Computed values

Compound & Symmetry & Functional & Result \\
\hline
NaBaLuF6 & P312 & r2SCAN & high-frequency dielectric constant 2.02; lowest zone-center optical phonon frequency 54 cm^-1; highest Γ-point phonon frequency including LO–TO splitting 483 cm^-1 \\
LiPbCl3 & R3c & r2SCAN & high-frequency dielectric constant 3.69; lowest zone-center optical phonon frequency 51 cm^-1; highest Γ-point phonon frequency including LO–TO splitting 306 cm^-1; average frequency of the IR-active modes 80 cm^-1 \\